{"formula": "V2Se5", "sg": "Pmmn", "xc": "r²SCAN+D3(BJ)", "ρ [g/cc]": 4.166, "average nearest-neighbor distance ⟨dNN⟩ [angstrom]": 2.256, "unit cell dimension a [angstrom]": 4.446, "cell length b [angstrom]": 14.59, "cell parameter along the c axis [angstrom]": 6.106, "average first-shell bond length around the Se site [angstrom]": 2.390}
{"formula": "KGaTe2", "sg": "I-42d", "xc": "r2SCAN", "ρ [g/cc]": 4.154, "average nearest-neighbor distance ⟨dNN⟩ [angstrom]": 2.848, "unit cell dimension a [angstrom]": 7.878, "cell parameter along the c axis [angstrom]": 9.379, "K-site bond length averaged over the 4 nearest neighbours [angstrom]": 3.503}